a-GaZnO (Ga:Zn = 5:1), Ga atom (bonded to 4 O; 3.21 Å from the defect) at an O vacancy holding one H (charge -1; as H on metal; the missing O was bonded to 3 Ga; nearest metals Ga at 1.5 Å, Ga at 1.5 Å, Ga at 1.8 Å, Ga at 3.3 Å and Ga at 3.5 Å) by HSE06 on r²SCAN geometries (remark: such values missed their lab check; a learned potential made the glass; metals trap two of the electrons) -> ⁷¹Ga NMR quadrupolar coupling parameter C_Q 13.6 MHz
a-InGaO (In:Ga = 1:5), Ga atom (bonded to 4 O; 3.75 Å from the defect) at an O vacancy (charge 0; the missing O was bonded to 3 Ga; nearest metals Ga at 1.5 Å, Ga at 1.6 Å, Ga at 2.1 Å, Ga at 3.3 Å and Ga at 3.4 Å) by LAK on r²SCAN geometries (remark: such values missed their lab check; a learned potential made the glass; the sign means little, as η is near 1) -> ⁷¹Ga NMR quadrupolar coupling parameter C_Q 23.9 MHz